Calculated properties

formula & space group & theory & result \\
\hline
Br6Cs2Hg2U & C2/m & r2SCAN+rVV10 & occupation n_5p per Cs atom 6.0; centre of gravity of the occupied Cs 5p states with respect to the top of the valence band -8.18 eV; occupation n_5d per Hg atom 10; centre of gravity of the occupied Hg 5d states with respect to the top of the valence band -5.12 eV; occupation n_6d per U atom 2.2; occupation n_5f per U atom 2.9 \\
Ca4CuPt3 & Pmm2 & r2SCAN & occupation n_5d per Pt atom 9.5; occupied Pt 5d band centre relative to E_F -2.75 eV; occupation n_3d per Cu atom 9.9; occupied Cu 3d band centre relative to E_F -2.84 eV \\